r2SCAN predicts that Er on Al's site in Al7BN8 in Cm (an ordered alloy, on the 4b site with 4 N neighbours at a mean 1.90 Å) has a Bader charge of the Er atom in charge state +2 of 1.97 e and a Bader charge of the Er atom in charge state 0 of 1.90 e.